According to WC, monoclinic Ag2 Bi1 K2 Na2 Sb1 [Pm] (remark: doubtful: it includes the strain energy of another functional's geometry) has a heat of formation of -0.30 eV atom⁻¹. At the r2SCAN+D3(BJ) level, the neutral zirconium vacancy in monoclinic Se4 Te1 Zr1 [C2/m] (36-atom cell, from the pure elements) (remark: doubtful: the cell, or its vacuum, may be too small for this result) shows an E_form of 6.85 eV. At the PBEsol level, rhombohedral Bi3 K1 Mg3 Zn1 [R3m] shows a near-Fermi-level density of states (DOS, window half-width ≈ 0.4 eV) of 0.141 states/eV per atom. At the HSE06 level, a neutral gold antisite on the silver site in tetragonal Ag1 Au5 Sb1 [P4/mmm] (28-atom cell) shows a near-Fermi-level density of states (DOS, window half-width ≈ 0.4 eV) of 0.304 states/eV per atom. According to PBEsol, orthorhombic Ba1 O6 Pb1 Zr2 [Imm2] has a heat of formation of -3.00 eV atom⁻¹. At the r2SCAN level, substitutional carbon on the nitrogen site (next to 3 Ta and 3 V) in hexagonal N4 Nb1 Ta1 V2 [P-6m2] (1 in 16) shows an a of 2.884 Å, a lattice constant c of 10.71 Å, an average distance from the impurity site to the 6 nearest atoms of 2.127 Å and a volumetric strain based on volume per atom of 0.268 %. At the TASK level, the (110) surface plane of tetragonal Be1 Cd1 O2 [I-42d] (8.2 Å film) shows a calculated VBM–CBM gap of 2.90 eV. At the HISS level, hexagonal Mo3 S8 Zr1 [P-6m2] shows a near-Fermi-level density of states (DOS, window half-width ≈ 0.4 eV) of 0.088 states/eV per atom. At the r2SCAN level, substitutional phosphorus on the sulfur site in monoclinic Ag2 In2 S1 Te3 [C2] (1 in 4) shows a calculated widest gap in the density of states around E_F of 0.526 eV and a calculated occupied-unoccupied gap of 0.000 eV. At the CAM-B3LYP level, monoclinic Cl6 Pb2 Pd1 [P21/c] shows a calculated widest gap in the density of states around E_F of 5.973 eV and a calculated occupied-unoccupied gap of 5.973 eV. At the HSE06 level, LiNi2Si [Fm-3m] shows a near-Fermi-level density of states (DOS, window half-width ≈ 0.4 eV) of 0.427 states/eV per atom. According to LDA, rhombohedral Ca1 I1 Mg1 Sb1 [R-3m] has a harmonic mean of the directional hole effective masses of 0.404 m0. At the PET-MAD-S 1.6 (machine-learned potential) level, IrAl3 [Cmcm] shows a volume of 15.0 Å³ per atom. At the r2SCAN level, substitutional hafnium on the yttrium site (next to 4 Al and 4 Zn) in tetragonal Al3 Y4 Zn1 [P4/mmm] (6.25% Hf) shows an a of 3.473 Å, a lattice constant c of 15.18 Å, an average distance from the impurity site to the 8 nearest atoms of 2.862 Å and a volumetric strain based on volume per atom of -1.380 %. According to PBEsol, substitutional silver on the indium site (site 1 of 2) in triclinic As1 In1 Pd3 [P1] (1 in 6) has an a of 4.177 Å, a b-axis lattice constant of 5.540 Å, a lattice constant c of 7.538 Å, an average distance from the impurity site to the 11 nearest atoms of 2.826 Å and a volumetric strain based on volume per atom of -0.721 %. According to SevenNet-0+D3(BJ) (machine-learned potential), a sheet of PbMnBr4 [P2/m] (1 layer) has a cleavage energy E_cl of 0.19 J/m². At the HSE06 level, the (11-20) surface of PtNi2Si3 [R3m] (7.4 Å film) (remark: doubtful: it includes the strain energy of another functional's geometry) shows a surface energy γ of 1.47 J/m². At the PBEsol+DMFT level, the (100) surface of WMo2Ge6 [Fmmm] (4.7 Å film) shows a largest screened d-shell local moment in the paramagnetic phase of 0.177 μ_B, a largest instantaneous d-shell magnetic moment of 1.803 μ_B and an effective mass enhancement of 1.084. At the r2SCAN+D3(BJ)-ATM level, the neutral bismuth vacancy in hexagonal Au3 Ba1 Bi3 [P63/m] (28-atom cell, from the pure elements) (remark: doubtful: it includes the strain energy of another functional's geometry) shows an E_form of 1.12 eV. According to r2SCAN, the (101) surface plane of tetragonal Mo1 Ru3 Si2 [P4/mmm] (11.0 Å film) has a near-Fermi-level density of states (DOS, window half-width ≈ 0.2 eV) of 0.559 states/eV per atom. According to PBEsol, tetragonal Au4 Ce1 Zn2 [I4/mmm] has a near-Fermi-level density of states (DOS, window half-width ≈ 0.2 eV) of 1.286 states/eV per atom, a spin polarisation near the Fermi level of 53.17 % and a largest on-site spin moment of 0.462 μ_B. According to PET-OMAD-S (machine-learned potential), the (100) surface of TaRuRhGa [I-4m2] (10.3 Å film) has a surface energy γ of 2.32 J/m². According to r2SCAN+D3(BJ), rhombohedral C1 Nb2 Se2 [R-3m] has a volume of 17.3 Å³ per atom. According to r2SCAN, a film with its surfaces parallel to the (11-20) planes of Cu1 Pt2 Sc4 Zn1 (about 9 Å thick ({110} on the underlying cubic axes), with Ni for the outermost Cu) has a workfunction of 3.65 eV. At the BEEF-vdW level, As substituting for Bi in Zr6CuBi2 [P31m] (1 in 6) (remark: doubtful: it includes the strain energy of another functional's geometry) shows a ΔE_sub of -1.44 eV. At the r2SCAN+SOC level, substitutional niobium on the zirconium site in hexagonal As1 Hf1 Sb1 Zr1 [P63mc] (1 in 8) shows a near-Fermi-level density of states (DOS, window half-width ≈ 0.4 eV) of 0.293 states/eV per atom. According to PET-MAD-S 1.6 (machine-learned potential), the (11-20) surface of Pb2CdSTe2 [P-3m1] (13.0 Å film) (remark: doubtful: the cells may differ in a second way, such as a distortion that only some of them made, so their differences needn't come from the stated change) has a surface energy γ of 0.19 J/m². According to HSE06, the (11-20) surface of MnPtGe [P-6m2] (8.5 Å film) has a near-Fermi-level density of states (DOS, window half-width ≈ 0.2 eV) of 0.313 states/eV per atom, a spin polarisation near the Fermi level of -36.53 % and a largest on-site spin moment of 4.307 μ_B. At the r2SCAN level, orthorhombic O1 S1 Si1 [I212121] shows a heat of formation of -1.81 eV atom⁻¹. At the PBEsol+DMFT level, the (001) surface plane of orthorhombic ErMnO3 (5.2 Å film) shows a largest screened d-shell local moment in the paramagnetic phase of 3.845 μ_B and a largest instantaneous d-shell magnetic moment of 3.939 μ_B. According to r2SCAN, LiCu3MnSe4 [P-43m] has a near-Fermi-level density of states (DOS, window half-width ≈ 0.4 eV) of 0.445 states/eV per atom, a spin polarisation near the Fermi level of 69.91 % and a largest on-site spin moment of 3.598 μ_B. According to r2SCAN+D3(BJ)-ATM, a neutral Cu vacancy in Cu6InO8Cl [Fm-3m] (32-atom cell) has a near-Fermi-level density of states (DOS, window half-width ≈ 0.4 eV) of 0.419 states/eV per atom.